fragmentation of the cyclic adsorbate CH(SiI2)CHCHCHCH into Cp and SiI2 adspecies on the silicon-terminated (112) facet of tetragonal MoSi2
functional: harmonic transition-state theory on optB88-vdW//rev-vdW-DF2
remark: the same calculation in rev-vdW-DF2 missed its lab check on barriers; the surface itself rearranges; a pose with a barely broken bond is lower
log10 of the reverse rate constant in s⁻¹ at 300 °C, per site at unit coverages: 8.0

surface reaction cyclo[CH(CH2CH3)CH2CH2CH2CH2CH2](ads) → cyclo[C(CH2CH3)CH2CH2CH2CH2CH2](ads) + H(ads) on Ru(0001)
functional: harmonic transition-state theory on RPBE//rev-vdW-DF2
log10 of the reverse rate constant in s⁻¹ at 300 °C, per site at unit coverages: 7.9
log10 of the reaction probability per gas-surface collision at 300 °C: -18.7

reaction H2* → 2 H* on Mo(110) precovered with 2.3 PhEt per nm², 1.75 nm² cell, PhEt: ethylbenzene
functional: harmonic transition-state theory on rev-vdW-DF2
remark: this method missed its lab check on clean surfaces' barriers
log10 of the reverse rate constant in s⁻¹ at 300 °C, per site at unit coverages: 4.9
log10 of the reactive sticking coefficient at 300 °C, neglecting site blocking by the layer: 0.0

splitting of cyclo[CH(SiI3)CHCHCHCH]* into cyclopentadienyl* and SiI3* on C54-type TiSi2(111) with Si termination
functional: harmonic transition-state theory on r²SCAN+rVV10//rev-vdW-DF2
remark: the same calculation in rev-vdW-DF2 missed its lab check on barriers; the surface itself rearranges; a lower path, on which other bonds change too, may exist
log10 of the reverse rate constant in s⁻¹ at 300 °C, per site at unit coverages: -3.5